Q: What does r2SCAN on HSE06 geometries give for a pair made of an As substitutional on N and a Ca substitutional on Ga (As_N–Ca_Ga) in hexagonal gallium nitride (charge +2, spin 1/2, about C1 symmetry, nucleus: N with 1 As at 1.88 Å, 2 Ga at 1.95 to 1.96 Å and 1 Ca at 2.22 Å, 1.88 Å from the atom with the most spin) (remark: in a test radical the isotropic part was over 25% off the all-electron value)?
A: The isotropic part of the nitrogen-14 hyperfine tensor is 7.13 MHz and the dipolar hyperfine coupling T of ¹⁴N (A∥ = A_iso + 2T) is 5.57 MHz.

Q: What does DD-PBE0 on HSE06 geometries give for a pair made of a Ca substitutional on Al and a Ge substitutional on Al (Ca_Al–Ge_Al) in wurtzite aluminum nitride [P63mc, hexagonal] (charge -1, spin 1/2, about C1 symmetry, nucleus: N with 3 Al at 1.87 to 1.89 Å and 1 Ge at 2.01 Å, 2.01 Å from the atom with the most spin) (remark: this charge is never the stable one)?
A: The isotropic part of the nitrogen-14 hyperfine tensor is 66.4 MHz, the dipolar hyperfine coupling T of ¹⁴N (A∥ = A_iso + 2T) is 5.13 MHz, the e²Qq/h (¹⁴N) is 1.46 MHz and the net spin within the atom's Voronoi cell is 0.122 electrons.

Task: estimate the r2SCAN on HSE06 geometries result for a pair made of a Si substitutional on B and a B vacancy (Si_B–V_B) in cubic boron nitride (charge -1, spin 1/2, about Cs symmetry, nucleus: N with 3 B at 1.47 to 1.48 Å, 2.8 Å from the atom with the most spin, mean of 2 alike) (remark: in a test radical the isotropic part was over 25% off the all-electron value).
Answer: isotropic part of the nitrogen-14 hyperfine tensor 6.72 MHz and dipolar hyperfine coupling T of ¹⁴N (A∥ = A_iso + 2T) 2.94 MHz